Calculated properties

formula, symmetry, system, theory, remark, result
Fe₅Pt₄Ni, "P4/mmm, #123", -1.5% strain applied along the [001] axis, hybrid DFT (HSE06), doubtful, strain energy per atom 1.892 meV/atom
NbCo₂, "P6₃/mmc, #194", "(0001)-plane biaxial strain: +1.6%, cell clamped out of plane", PET-OMat-S (machine-learned potential), -, strain energy per atom 9.265 meV/atom; avg. in-plane stress (+ = tension) 7.057 GPa